Calculated properties

crystal; space group; case; experiment; theory; remark; result
ilmenite lithium niobate; -; neutral Cu interstitial defect, 40 atoms per supercell; -; revPBE; -; "net magnetic moment of the simulation cell (spin only) 0.981 μ_B; highest spin moment of any atom 0.193 μ_B"
SnSi2O6; C2, No. 5; Bi dopant on a Sn site, 1/4 substitution; -; PET-OMat-S (machine-learned potential); -; ΔE_sub 2.32 eV
GeSiS3O; P1; -; -; PBE; -; cell volume per atom 22.2 A^3/atom
strontianite (strontium carbonate); -; -; formation enthalpy -290.9 kcal/mol (298 K); MACE-MPA-0 (machine-learned potential); -; ΔEf -2.47 eV per atom
TiVO3; R3c, No. 161; Pb dopant on a vanadium site, doped with 12.5% lead; -; r2SCAN; not the ground state; "net magnetic moment of the simulation cell (spin only) 21 μ_B; highest spin moment of any atom 2.357 μ_B"
YGa2; P6/mmm, No. 191; (11-20) surface, 8.5 Å thick film; -; r2SCAN; -; E_vac − EF 4.41 eV
FeAl; -; (110) film, about 8 Å thick, with Rh for the outermost Al; -; PBEsol; -; total magnetic moment per atom 1.42 μ_B/atom
SiSn; R-3m, No. 166; (10-11) surface, 14.3 Å layer with hydrogen surface passivation; -; PBE; doubtful; E_vac − EF 3.82 eV
KNa2AsO4; I-42m, No. 121; Si dopant on an As site, 1/4 substitution; -; PBE; doubtful: it includes the strain energy of another functional's geometry; ΔE_sub -2.03 eV
chalcopyrite lithium thioindate; -; Sb dopant on a S site, doped with 25% antimony; -; r2SCAN+D3(BJ); -; "net magnetic moment of the simulation cell (spin only) 1 μ_B; highest spin moment of any atom 0.311 μ_B"
half-Heusler MnPtSb; -; neutral antisite Pt on the Sb sublattice, 24-atom host supercell, chemical potentials taken from the elemental phases; -; SevenNet-0 (machine-learned potential); -; energy of formation 1.25 eV
CoNiCu; I4mm, No. 107; -; -; PBEsol; -; "density of states within about 0.2 eV of the Fermi energy 0.868 states/eV per atom; average Fermi velocity 3.262 10⁵ m/s; DOS spin polarization near EF -63.49 %; highest spin moment of any atom 1.667 μ_B"